First-principles data

gaseous Sn(NEtMe)3, name: tris(ethylmethylamido)tin by ωB97X-D3(BJ) => Sn-N distance (center to ligand) 2.045 Å, smallest N-Sn-N angle 102 degrees, largest N-Sn-N angle 105 degrees
gaseous Sn(NH2), name: amidotin by ωB97X-D3(BJ) => Sn-N distance 2.010 Å
the second transition state in the aqueous cleavage of the Sn-N bond of Sn(OH)3-NHSn(OH)3 (a cluster model of the oxidised surface of a nitride of Sn) by F⁻, 3 further explicit waters, etchant at 1 mol/L, a path on which the metal first binds the new group; at this point: Sn-N breaks by B3LYP-D4/C-PCM => Sn-N distance (bond to the leaving group) 3.536 Å, magnitude of the imaginary frequency 58 cm-1
second intermediate in the aqueous cleavage of the Sn-N bond of Sn(OH)3-NHSn(OH)3 (a cluster model of the oxidised surface of a nitride of Sn) by HF2⁻, 3 further explicit waters, etchant at 1 mol/L, a path on which the metal first binds the new group; at this point: with the bond whole and a new group other than water on the metal by B3LYP-D4/C-PCM => Sn-N distance (bond to the leaving group) 2.205 Å
gaseous Sn(NMe2), name: (dimethylamido)tin by ωB97X-D3(BJ) => Sn-N distance 2.012 Å